a-InGaZnO$_4$ (low density, 5.53 g/cc), In atom (bonded to 5 O; 3.84 Å from the defect) at interstitial H (charge -1; as a hydroxyl; nearest metals Zn at 2.4 Å, Zn at 2.5 Å, Zn at 2.6 Å, In at 3.3 Å and Ga at 3.4 Å) / LAK on r²SCAN geometries (remark: such values missed their lab check, which had only other elements; a learned potential made the glass; it may ionize in a larger cell; metals trap two of the electrons, and in HSE06 such forms are almost never as stable as charge +1; includes a lasting rearrangement of the glass) / C_Q(¹¹⁵In) 269 MHz